First-principles data

We ran HSE06 on interstitial Ta in BiSbTe3 [P2/m] (an ordered alloy) (remark: this charge state isn't settled) and found that its distance between Ta and its nearest neighbor Te in the +5 charge state is 2.63 Å, its distance between Ta and its nearest neighbor Te in the +3 charge state is 2.73 Å, its distance between Ta and its nearest neighbor Te in the +2 charge state is 2.79 Å, its distance between Ta and its nearest neighbor Sb in the +1 charge state is 2.76 Å and its distance between Ta and its nearest neighbor Te in the -1 charge state is 2.50 Å.